Computed values

According to MACE-MPA-0 (machine-learned potential), Pb2S7SeZr2 (Cm) (P = 4 GPa) has a mean atomic volume of 23.4 A^3/atom.

According to r²SCAN, Co4MoNi2W (Cmmm) ((010) in-plane biaxial strain of -1.2%) has a N(E) within ~0.2 eV of EF of 1.064 states/eV per atom, a total energy per atom referenced to zero strain of 3.939 meV/atom and a half-trace of the in-plane stress tensor (compression negative) of -4.856 GPa.

According to rVV10, C18H12Cl4 (P-1) (remark: doubtful: the cell isn't fully relaxed) has a lowest optical phonon frequency at Γ (imaginary shown as negative) of 47.76 cm^-1.

At the rVV10 level, C6H8Al2O4 (P-1) shows a density of 1.675 g/cm3, a mean NN distance of 1.156 angstrom, a unit-cell parameter a of 4.991 angstrom, a b of 5.058 angstrom, a c lattice constant of 8.246 angstrom and an average of the 3 shortest interatomic distances from the Al site of 1.824 angstrom.

According to r²SCAN, Al5AsGa3P7 (R3m) ((0001) in-plane biaxial strain of +0.75%) has an electron effective mass of 0.37 m_0.

According to r²SCAN, FeMnPtTi (Pmmm) (+2.4% [001] uniaxial strain) (remark: doubtful) has a mean atomic volume of 14.2 A^3/atom.

According to HSE06, Ir8S7Te5 (P1) ((001) in-plane biaxial strain of +2.4%) has a strong optical absorption onset E_onset at 10 μm⁻¹ of 1.209 eV, a reflectance at 589 nm of 48.99 %, an index of refraction n for 589 nm light of 4.847, an absorption index k at 589 nm of 1.954, an index of refraction n for 193 nm light of 1.978 and an absorption index k at 193 nm of 2.199.

At the LDA level, chlorothiazide form I (C7H6ClN3O4S2) ((001) in-plane biaxial strain of +1%) (remark: doubtful) shows a direction-averaged hole mass mh (harmonic mean) of 6.101 m_0.

At the HSE06 level, SnTe4Y2 (P-1) (ordered P-1 structure) shows a ΔE relative to the C2/m configuration of 6.098 meV/atom.

According to AM05, C3LuY3 (Cc) (remark: doubtful: it includes the strain energy of another functional's geometry) has an E_form of -0.30 eV per atom.

According to AM05, Al5Mn4Ni (P4/mmm) has a N(E) within ~0.2 eV of EF of 0.518 states/eV per atom, a spin polarisation near the Fermi level of -34.44 % and a largest atomic spin magnetic moment of 2.213 μ_B.

At the SevenNet-l3i5 (machine-learned potential) level, La2ScInO6 (C2/m) (remark: without LO-TO splitting) shows a top zone-centre optical mode of 637 cm^-1.

At the PET-OMat-S (machine-learned potential) level, C2SiSnTi4 (P-6m2) shows a K0 of 147 GPa.

At the r²SCAN level, Fe2NbNi5 (I4/mmm) (remark: without LO-TO splitting) shows a top zone-centre optical mode of 289 cm^-1.

According to MACE-MPA-0 (machine-learned potential), Al4CoCu2Ta (P4/mmm) (remark: doubtful: it relaxed to a cell whose proportions differ from the given one's by over 8%) has an E_form of -0.20 eV per atom.

At the r²SCAN level, Co2PdSe4 (P-1) (P-1 order) shows a mean atomic volume of 17.6 A^3/atom.

According to r²SCAN, In11Ti5 (P4mm) has a N(E) within ~0.4 eV of EF of 0.503 states/eV per atom.

At the LDA level, Au5Co (Cmmm) (remark: not the ground state; doubtful: it includes the strain energy of another functional's geometry) shows an E_form of 0.18 eV per atom.

At the MACE-MPA-0 (machine-learned potential) level, Mg2ZrPbO6 (R3) shows an elastic stiffness c44 of 71.50 GPa, a Poisson's ratio νH in the Hill approximation of 0.280, a vL (polycrystal) of 6.275 km/s, a polycrystalline shear wave velocity of 3.470 km/s and a θD from the mean sound velocity of 498.9 K.

According to SevenNet-0 (machine-learned potential), Lu3IrO (R-3c) has a lowest optical phonon frequency at Γ (imaginary shown as negative) of -27.30 cm^-1.

According to rVV10, CS2 (P4_2/mnm) (P = 1.5 GPa) has a lowest optical phonon frequency at Γ (imaginary shown as negative) of 75.23 cm^-1.

At the r2SCAN+rVV10 level, As2CsMg3PZn (Pmm2) (-1.5% biaxial (010) strain at constant perpendicular cell length) shows a direction-averaged hole mass mh (harmonic mean) of 0.430 m_0 and an optical transition energy (median) of 4.436 eV.

According to optB86b-vdW, Ru7V (P-6m2) has a N(E) within ~0.2 eV of EF of 1.018 states/eV per atom.

According to HSE12, Ca2ClCrO3 (P4/nmm) has a calculated VBM–CBM gap of 4.46 eV.

At the r²SCAN level, Sn2NiF6 (P-3) (spins ferromagnetic) (remark: doubtful: it includes the strain energy of another functional's geometry) shows an E_form of -2.25 eV per atom.

At the EAM (force field) level, Cu4NiPt5 (P4/mmm) shows a mean atomic volume of 12.8 A^3/atom.

At the r2SCAN+SOC level, MgY2 (I4/mmm) ((100) in-plane biaxial strain of +0.75%) shows a calculated VBM–CBM gap of 0.00 eV.

According to BEEF-vdW, NbRh (P2/m) has a reflectance at 589 nm of 61.50 %, an index of refraction n for 589 nm light of 3.367, an absorption index k at 589 nm of 3.989, an index of refraction n for 193 nm light of 0.925 and an absorption index k at 193 nm of 2.779.

At the PBEsol level, Ga7P6Sb (Cm) shows an E_form of -0.34 eV per atom.

At the optB86b-vdW level, Cu6In2SbSn (Pmm2) (at the lattice parameters of Ni6In2SnSb) shows a N(E) within ~0.2 eV of EF of 0.291 states/eV per atom.

At the BEEF-vdW level, PI5 (P4/nmm) (at 2 GPa) (remark: doubtful) shows a N(E) within ~0.4 eV of EF of 0.731 states/eV per atom.

According to WC, Ca3Mn2N4 (C2/m) (nonmagnetic calculation) (remark: doubtful: it includes the strain energy of another functional's geometry) has an energy referenced to the solution from a ferromagnetic initial guess of 8.46 meV per Mn atom.